Calculated properties

We ran DFT-LDA on tetragonal Co3Cu (#123) (remark: without LO-TO splitting) and found that its highest Γ-point phonon frequency is 282 cm⁻¹.

When hexagonal Ca4N2ClI (#187) (-3% uniaxial strain along [11-20], other dimensions held) is calculated with DFT (PBEsol) (remark: without LO-TO splitting), the highest Γ-point phonon frequency is 505 cm⁻¹.

When triclinic iron tetranitride (FeN4) (#2) (-2% biaxial strain in the (001) plane) is calculated with PET-OMat-S (machine-learned potential) (remark: without LO-TO splitting), the highest Γ-point phonon frequency is 1179 cm⁻¹.

When MgZn3S4 (C2/m) (on the lattice of MgCd3S4) is calculated with HSE06 hybrid DFT (remark: without LO-TO splitting), the highest Γ-point phonon frequency is 290 cm⁻¹.

We ran DFT (PBEsol) on rhombohedral Ba2NF (#166) (+2.4% biaxial strain in the (0001) plane) (remark: without LO-TO splitting) and found that its highest Γ-point phonon frequency is 364 cm⁻¹.

We ran r2SCAN meta-GGA on cubic NbV3C4 (#221) (remark: without LO-TO splitting) and found that its highest Γ-point phonon frequency is 717 cm⁻¹.

We ran PET-OMat-S (machine-learned potential) on tetragonal HfV2O4 (#141) (remark: without LO-TO splitting) and found that its highest Γ-point phonon frequency is 642 cm⁻¹.

When tetragonal SrCaZn (#129) is calculated with DFT (PBEsol) (remark: without LO-TO splitting), the highest Γ-point phonon frequency is 212 cm⁻¹.